HSE06-D3(BJ)//r2SCAN+rVV10 with a CCSD(T) cluster correction predicts that the reaction O-GaMe2* + MeNH2 → O-GaMe(NHMe)* + CH4 (co-reactant's ligand exchange; following O-H* + GaMe3 → O-GaMe2* + CH4; the grafted Ga is bonded to one O and one OH of the surface) on α-cristobalite SiO2(101) with a single-silanol density of 4.9 nm⁻² (1.63 nm² surface cell) (remark: r2SCAN+rVV10 missed its lab check on barriers) has an activation barrier (from the adsorbed state) of 1.53 eV, a transition-state energy (relative to the separated reactants) of 0.30 eV and a reverse barrier (from the adsorbed products) of 0.75 eV.